{"formula": "Ge_Si defect 2.6 Å beneath the Si/Ti-terminated (0001) surface of Ti5Si3", "xc": "rev-vdW-DF2", "remark": "this method missed its lab check on pure metals; reference state: run without spin, though it may be magnetic", "energy of the impurity at this site relative to the same kind of site 5.1 Å deep (negative means more stable here) [eV]": 0.01}
{"formula": "Pt", "sg": "Fm-3m", "case": "interstitial O at the coherent twin boundary on (111)", "xc": "PBEsol on r2SCAN geometries", "remark": "not checked against measurements", "minimum segregation energy over the fault sites (E_seg < 0 when bound) [eV]": -0.229}
{"formula": "Ti", "sg": "P63/mmc", "case": "Pb on Ti's site at the top of the slip by 1/3[-12-10] on (10-10)", "xc": "RPBE on r2SCAN geometries", "remark": "not checked against measurements", "E_seg at the site nearest the fault plane, negative for binding [eV]": -0.197, "minimum segregation energy among sites near the fault, negative if attractive [eV]": -0.359}
{"formula": "Rh", "sg": "Fm-3m", "case": "Sc on Rh's site at the top of the slip by 1/6[11-2] on (111)", "xc": "RPBE on r2SCAN geometries", "remark": "not checked against measurements", "segregation energy E_seg on the site near the fault with the lowest r2SCAN energy, which this method does not place lowest, negative when bound [eV]": -0.104}
{"formula": "Ag", "sg": "Fm-3m", "case": "substitutional Sn solute on the Ag site at a coherent (111) twin boundary", "xc": "RPBE on rescaled r2SCAN geometries (VASP)", "remark": "not checked against measurements", "E_seg at the site nearest the fault plane, negative for binding [eV]": -0.018}
{"formula": "single Pd-for-Ni substitution (site depth 0.7 Å) in Ni-terminated δ-Ni2Si(100)", "case": "cell edges b₀ < a₀ < c₀", "xc": "BEEF-vdW on rescaled rev-vdW-DF2 geometries", "remark": "the same calculation in rev-vdW-DF2 missed its lab check on pure metals", "energy of the impurity at this site relative to the same kind of site 3.8 Å deep (negative means more stable here) [eV]": -0.54}
{"formula": "In in place of one Al atom 2.9 Å below the Al-terminated NiAl(100) surface", "xc": "rev-vdW-DF2", "remark": "this method missed its lab check on pure metals", "energy of the impurity at this site relative to the same kind of site 5.7 Å deep (negative means more stable here) [eV]": -0.19}
{"formula": "substitutional Nb at the Cu site 1.0 Å below the Al-terminated θ-CuAl2(001) surface", "xc": "BEEF-vdW on rescaled rev-vdW-DF2 geometries", "remark": "the same calculation in rev-vdW-DF2 missed its lab check on pure metals; reference state: a whole plane shifted sideways, so it may depend on the slab's size", "energy of the impurity at this site relative to the same kind of site 3.5 Å deep (negative means more stable here) [eV]": -0.60}